First-principles data

Compound	System	Method	Remark	Result
hydrogen-passivated (2×1) reconstruction of the silicon (001) surface, outside the reaction site	reaction PH3(g) → PH2* + H* (dissociative adsorption) at the two atoms of one dimer (bare Si and bare Si), lateral cell area of 2.36 nm²	transition-state theory on HSE06-D3(BJ)//r2SCAN+rVV10 with a ωB97M-V cluster correction	r2SCAN+rVV10 missed its lab check on barriers	log10 of the rate constant in s⁻¹ from the adsorbed state at 800 °C 8.8; log10 of the rate constant in s⁻¹ from the adsorbed state at 1000 °C 9.4
amorphous SiO2 with 4.1 OH per nm²	reaction O-H* + SiH3(NEt2) → O-SiH3* + HNEt2 (first ligand exchange), 1.45 nm² cell	transition-state theory on r2SCAN+rVV10	this method missed its lab check on barriers; one patch of a glass that a learned potential made; the products lie above the transition state	decadic logarithm of the kinetic constant in 1/s for an intermediate crossing the barrier at 100 °C 8.1; decadic logarithm of the kinetic constant in 1/s for an intermediate crossing the barrier at 200 °C 8.9; decadic logarithm of the kinetic constant in 1/s for an intermediate crossing the barrier at 300 °C 9.5; decadic logarithm of the kinetic constant in 1/s for an intermediate crossing the barrier at 400 °C 9.9
clean Si0.5Ge0.5(001)-2×1, strained to the lattice of Si (−2.0%)	reaction SiH3CH3(g) → SiH2CH3* + H* (dissociative adsorption) at the two atoms of one dimer (bare Ge and bare Ge), 2.36 nm² cell	transition-state theory on rev-vdW-DF2//r2SCAN+rVV10	r2SCAN+rVV10 missed its lab check on barriers; one random arrangement of the alloy	log10 of the rate constant in s⁻¹ from the adsorbed state at 800 °C 9.6; log10 of the rate constant in s⁻¹ from the adsorbed state at 1000 °C 10.1